r2SCAN+rVV10 shifted to the HSE06 gap predicts that monoclinic AgGe$_{2}$AsSe$_{6}$ [C2/c, No. 15] has a zero-frequency electronic refractive index of 3.20, an ε$_{∞}$ of 10.2, a real refractive index (589 nm) of 3.99, a Δn(λ → ∞) of 0.463, a double refraction for 589 nm light of 1.026 and a direct absorption onset at α = 1 μm⁻¹ of 1.68 eV. DFT (r2SCAN) gives tetragonal ordered Mg$_{0.5}$Zn$_{0.5}$Zr [P4mm, No. 99] an energy width ΔE of the hyperbolic window of 0.00 eV and a mean imaginary part of the interband dielectric function from 800 to 2500 nm of 41. DFT (r2SCAN) predicts that hexagonal RhPdSn [P6$_{3}$/mmc, No. 194] has a N(E$_{F}$) including spin-orbit coupling of 0.37 per eV per atom. DFT (r2SCAN) gives Tl2Ag5F12 [P-1] a m$_{h}$* at 15° from [11−1] of 17 m0 and a m$_{h}$* at 26° from [1−1−1] of 38 m0.